| compound | space group | system | functional | remark | formation energy [eV] |
|---|---|---|---|---|---|
| GeSiCSn | P3m1 | neutral Sn vacancy, 36-atom cell, from the pure elements | GGA-PBEsol | doubtful: it includes the strain energy of another functional's geometry | 3.33 |
| GaB$_{5}$N$_{5}$P | P3m1 | neutral vacancy on the nitrogen sublattice (site 1 of 5), 48 atoms per supercell, pure elements as reference | SevenNet-0 (machine-learned potential) | - | 2.39 |
| Pb$_{2}$MoHfS$_{4}$ | P$\bar{6}$m2 | neutral vacancy on the hafnium sublattice, 32 atoms per supercell, pure elements as reference | PET-MAD-S 1.6 (machine-learned potential) | - | 4.10 |
| ZnCd$_{4}$MgSe$_{6}$ | Cm | neutral native magnesium interstitial, 36 atoms per supercell, pure elements as reference | GGA-PBEsol | - | 0.35 |
| ZrSi$_{2}$ | Cmcm | neutral native zirconium interstitial, Si-rich limit, 30-atom supercell | GGA-PBE | - | 6.17 |
| ordered NaReAs$_{0.5}$P$_{0.5}$ | P4mm | neutral vacancy on the rhenium sublattice, (001) biaxial strain ε = +3%, 24-atom cell, relative to the pure elements | PET-OMAD-S (machine-learned potential) | - | 0.09 |
| ordered W$_{0.5}$Mo$_{0.5}$Ge$_{0.5}$Si$_{1.5}$ | P4mm | neutral tungsten on the germanium site, 24 atoms per supercell, pure elements as reference | PET-OMat-S (machine-learned potential) | - | 1.85 |
| ordered In$_{0.5}$GaAl$_{0.5}$O$_{3}$ | R3 | neutral aluminum on the indium site, 40 atoms per supercell, pure elements as reference | GGA-PBE | - | -3.44 |
| SnGe$_{4}$Si | P3m1 | neutral copper at an interstitial site, 54 atoms per supercell, pure elements as reference | r2SCAN meta-GGA | doubtful | 1.61 |
| MgO | P4$_{2}$/mnm | neutral hydrogen at an interstitial site, Mg-rich limit, 32-atom supercell | GGA-PBE | doubtful: it includes the strain energy of another functional's geometry | 2.59 |
| InGa4AlN6 | Cm | neutral In-on-Ga antisite (site 4 of 4), 36-atom cell, from the pure elements | GGA-PBEsol | - | 1.26 |
| In3GaTeSe3 | P3m1 | neutral Se interstitial, 32-atom cell, from the pure elements | r2SCAN+D4 | - | 1.59 |
| WMoSeTe3 | P3m1 | neutral Se-on-W antisite, 24-atom cell, from the pure elements | rev-vdW-DF2 | - | 2.15 |
| Co$_{3}$Pt$_{3}$Fe$_{2}$ | P$\bar{4}$m2 | neutral vacancy on the cobalt sublattice (next to 4 Co, 4 Fe and 4 Pt), 32 atoms per supercell, pure elements as reference | GGA-PBE | - | 1.63 |
| In$_{4}$N$_{3}$P | P$\bar{4}$3m | neutral native indium interstitial, 32 atoms per supercell, pure elements as reference | r2SCAN meta-GGA | - | 2.41 |
| In3GaAs4 | P-43m | neutral In vacancy, 32-atom cell, from the pure elements | MACE-MPA-0 (machine-learned potential) | - | 1.87 |